DFT results

SnSi3CGe3 [Cm], -0.75% biaxial strain in the (001) plane; DFT (PBE); ΔE vs. the undeformed cell: 1.015 meV/atom; average in-plane normal stress (+ tensile, − compressive): -1.093 GPa
As<sub>2</sub>Cl<sub>2</sub>Na<sub>3</sub>Sb [Fmm2]; WC; average DOS within approximately ±0.2 eV of the Fermi level: 0.377 states/eV per atom
SnPt3S2Se6, sheet, +1.6% uniaxial strain along a shortest lattice vector, other dimensions held; DFT (PBE); computed VBM–CBM gap: 1.00 eV
ordered Na<sub>0.5</sub>Li<sub>0.5</sub>BO<sub>2</sub> [I-4], I-4-ordered, unlike-pair fraction 33%; DFT (PBE); mean atomic volume: 8.1 Å3/atom